Task: estimate the r2SCAN result for a Gd_Ti center in cubic STO (doped with 12.5% gadolinium).
Answer: calculated gap between the highest occupied and lowest unoccupied levels 0.000 eV

Q: What does PBEsol give for YVGe [No. 129]?
A: The ΔE_f is -0.61 eV/atom.

Q: What does r2SCAN+rVV10 give for a (100)-oriented Ta4Mo3 surface [No. 12] (15.2 Å thick film)?
A: The workfunction is 4.21 eV.

Q: What does PBEsol give for a (100)-oriented europium dicarbide surface [No. 139] (3.8 Å thick film)?
A: The electronic density of states near the Fermi level (within about 0.2 eV) is 3.062 states/eV per atom, the spin polarization ratio near the Fermi energy is 96.67 % and the largest single-site spin moment (m_max) is 6.633 μB.

Task: estimate the rMS-RPBEl result for Li2CdSiTe4 [No. 121].
Answer: ΔE_f -0.55 eV/atom

Task: estimate the RS-DDH+SOC result for MgPb5S2Se4 [No. 2].
Answer: calculated width of the largest electronic gap close to E_F 0.510 eV and calculated gap between the highest occupied and lowest unoccupied levels 0.510 eV

Task: estimate the r2SCAN result for Zr4VMo5Ir2 [No. 38].
Answer: ΔE_f -0.40 eV/atom

Q: What does r2SCAN+SOC give for a (110)-oriented VPt3Zn2 surface [No. 123] (7.8 Å thick film)?
A: The workfunction is 4.83 eV.